Simulation summary

When a free-standing 2D crystal of GeS is calculated with BLYP, the ionization potential (IP) is 4.9 eV.
We ran r2SCAN on a free-standing 2D crystal of BN and found that its ionization potential (IP) is 6.0 eV.
We ran PBEsol on a free-standing 2D crystal of MoSe2 and found that its ionization potential (IP) is 5.4 eV.
We ran HSE06@PBE on a free-standing 2D crystal of BiSb5Se9 and found that its ionization potential (IP) is 5.7 eV.
We ran PBEsol on a free-standing 2D crystal of AsSbSeTe2 (+1.5% biaxial strain in its plane) and found that its ionization potential (IP) is 5.1 eV.
When a free-standing 2D crystal of SnO is calculated with PW91, the ionization potential (IP) is 5.2 eV.
We ran HSE06@PBE on a free-standing 2D crystal of Hf2PtS5Se (+1% uniaxial strain in its plane, at right angles to a shortest lattice vector) (remark: doubtful) and found that its ionization potential (IP) is 6.5 eV.
When a free-standing 2D crystal of GaSe (-1.5% uniaxial strain in its plane, at right angles to a shortest lattice vector) is calculated with r²SCAN+D3(BJ)-ATM, the ionization potential (IP) is 6.1 eV.